DFT results

formula	functional	remark	Qd, including any defect formation [eV]
volume diffusion of scandium in ruthenium	DFT-r2SCAN	this method missed its lab check	4.81